Simulation summary

formula & case & functional & remark & result \\
\hline
the aqueous oxidation of the Si-H bond of Si(OSiH3)3-H (a cluster model of silicon's native oxide) by H2O2 with H3O⁺ & 3 further explicit waters, etchant at 1 mol/L, its parts already together, multistep oxidation & PBE0-D3(BJ)/SMD//B3LYP-D4 & this method missed its lab check & Gibbs energy of the reactant complex relative to the separated reactants (25 °C) 27.5 kJ/mol; Gibbs energy of the first transition state relative to the separated reactants (Si-O forms and 2 H transfers, 25 °C) 84.7 kJ/mol; Gibbs energy of the intermediate relative to the separated reactants (adduct, 25 °C) 79.3 kJ/mol; Gibbs energy of the second transition state relative to the separated reactants (H-O forms, Si-H breaks, O-O breaks and 2 H transfers, 25 °C) 108.8 kJ/mol; Gibbs energy of the product complex relative to the separated reactants (25 °C) -440.1 kJ/mol \\
oxidation of the Ge-H bond in the SiGe cluster model GeH$_{2}$(SiH$_{3}$)-H by aqueous peracetic acid & oxidation in a single elementary step, 1 molar etchant, 3 more waters included explicitly & LC-ωPBE-D3(BJ)/SMD//B3LYP-D4 & this method missed its lab check & Gibbs energy of the reactant complex relative to the separated reactants (25 °C) 22.5 kJ/mol; Gibbs energy of the transition state relative to the separated reactants (Ge-O forms, H-O forms, Ge-H breaks and O-O breaks, 25 °C) 154.2 kJ/mol; Gibbs energy of the product complex relative to the separated reactants (25 °C) -338.6 kJ/mol \\
aqueous cleavage of the Ge-H bond of GeH(GeH3)2-H (a cluster model of germanium) by water (helped by ethylenediamine) & 3 additional explicit water molecules, 1 M etchant, associative mechanism & ωB97M-V/C-PCM//B3LYP-D4 & this method missed its lab check & Gibbs energy of the reactant complex relative to the separated reactants (25 °C) 39.4 kJ/mol; Gibbs energy of the first transition state relative to the separated reactants (Ge-O forms, 25 °C) 140.4 kJ/mol; Gibbs energy of the first intermediate relative to the separated reactants (adduct, 25 °C) 129.5 kJ/mol; Gibbs energy of the second intermediate relative to the separated reactants (with the bond broken and a new group on the center, 25 °C) 155.6 kJ/mol; Gibbs energy of the product complex relative to the separated reactants (25 °C) 31.9 kJ/mol \\
Si–N bond cleavage by F⁻ in the silicon nitride cluster model Si(NH$_{2}$)$_{3}$-NH$_{2}$ in aqueous solution & 3 additional explicit water molecules, 1 M etchant, associative mechanism & r²SCAN-D4/SMD//B3LYP-D4 & this method missed its lab check & Gibbs energy of the reactant complex relative to the separated reactants (25 °C) 18.8 kJ/mol; Gibbs energy of the first transition state relative to the separated reactants (Si-F forms, 25 °C) 67.3 kJ/mol; Gibbs energy of the first intermediate relative to the separated reactants (adduct, 25 °C) 44.4 kJ/mol; Gibbs energy of the second transition state relative to the separated reactants (H transfer, 25 °C) 39.4 kJ/mol; Gibbs energy of the second intermediate relative to the separated reactants (adduct, 25 °C) 28.1 kJ/mol; Gibbs energy of the third transition state relative to the separated reactants (Si-N breaks, 25 °C) 54.1 kJ/mol \\
the aqueous cleavage of the Si-Ge bond of SiH(GeH3)F-GeH3 (a cluster model of SiGe) by HF2⁻ & 3 further explicit waters, etchant at 1 mol/L, associative path & ωB97M-V/C-PCM//B3LYP-D4 & this method missed its lab check & Gibbs energy of the reactant complex relative to the separated reactants (25 °C) 23.0 kJ/mol; Gibbs energy of the first intermediate relative to the separated reactants (adduct, 25 °C) 12.2 kJ/mol; Gibbs energy of the second intermediate relative to the separated reactants (with the bond broken and a new group on the center, 25 °C) 39.7 kJ/mol; Gibbs energy of the third transition state relative to the separated reactants (Si-F forms and H transfer, 25 °C) 41.9 kJ/mol; Gibbs energy of the third intermediate relative to the separated reactants (with the bond broken and a new group on the center, 25 °C) 35.1 kJ/mol; Gibbs energy of the fourth transition state relative to the separated reactants (2 H transfers, 25 °C) 38.0 kJ/mol \\
aqueous oxidation of the Si-P bond of SiH2(OH)-PH2 (a cluster model of phosphorus-doped silicon) by H2O2 & 3 additional explicit water molecules, 1 M etchant, stepwise oxidation & ωB97M-V/C-PCM//B3LYP-D4 & this method missed its lab check & Gibbs energy of the reactant complex relative to the separated reactants (25 °C) 25.0 kJ/mol; Gibbs energy of the first intermediate relative to the separated reactants (adduct, 25 °C) 83.2 kJ/mol; Gibbs energy of the second transition state relative to the separated reactants (H transfer, 25 °C) 92.1 kJ/mol; Gibbs energy of the second intermediate relative to the separated reactants (adduct, 25 °C) 45.6 kJ/mol; Gibbs energy of the third transition state relative to the separated reactants (P-O forms, Si-P breaks, O-O breaks and 2 H transfers, 25 °C) 102.6 kJ/mol; Gibbs energy of the product complex relative to the separated reactants (25 °C) -402.1 kJ/mol \\
aqueous cleavage of the Si-H bond of Si(OH)-H on an edge of a ten-atom cage cut from silicon and capped with H, as on a (100) face (a cluster model of silicon) by water & associative mechanism, in pure water, 3 extra water molecules treated explicitly & ωB97M-V/SMD//B3LYP-D4 & this method missed its lab check & Gibbs energy of the reactant complex relative to the separated reactants (25 °C) 11.2 kJ/mol; Gibbs energy of the intermediate relative to the separated reactants (adduct, 25 °C) 88.7 kJ/mol; Gibbs energy of the second transition state relative to the separated reactants (Si-H breaks and 2 H transfers, 25 °C) 106.6 kJ/mol; Gibbs energy of the product complex relative to the separated reactants (25 °C) -62.5 kJ/mol \\
the aqueous cleavage of the Si-O bond of SiF2-O in the ring SiF2O(SiH2O)2 (a cluster model of strained SiO2) by water (helped by H3PO4) & 3 further explicit waters, etchant at 1 mol/L, associative path & ωB97M-V/SMD//B3LYP-D4 & this method missed its lab check & Gibbs energy of the reactant complex relative to the separated reactants (25 °C) 19.7 kJ/mol; Gibbs energy of the first transition state relative to the separated reactants (Si-O forms, 25 °C) 49.9 kJ/mol; Gibbs energy of the first intermediate relative to the separated reactants (adduct, 25 °C) 37.9 kJ/mol; Gibbs energy of the second intermediate relative to the separated reactants (adduct, 25 °C) 43.5 kJ/mol; Gibbs energy of the product complex relative to the separated reactants (25 °C) 11.2 kJ/mol \\